NiO2F2 (P-1, no. 2), +2.4% axial strain in the [010] direction by vdW-DF → energy relative to the unstrained cell 1.365 meV/atom, uniaxial stress, positive in tension 1.593 GPa
InGeSbSe4 (R3m, no. 160), +4.5% shear, axes [11-20] and [0001] by r2SCAN+rVV10 → energy relative to the unstrained cell 2.640 meV/atom, shear stress 0.734 GPa